Task: estimate the LAK on r2SCAN geometries result for an O atom (bonded to 1 In, 1 Ga and 2 Zn; 3.10 Å from the defect) at interstitial H (charge -1; as a hydroxyl; nearest metals Ga at 2.4 Å, Zn at 2.5 Å, In at 3.1 Å, Ga at 3.4 Å and Zn at 3.6 Å) in a-InGaZnO4 (low density, 5.53 g/cc) (remark: such values missed their lab check; a learned potential made the glass; metals trap two of the electrons, and in HSE06 such forms are almost never as stable as charge +1; includes a lasting rearrangement of the glass).
Answer: ¹⁷O quadrupole coupling C_Q (eQV_zz/h) 3.78 MHz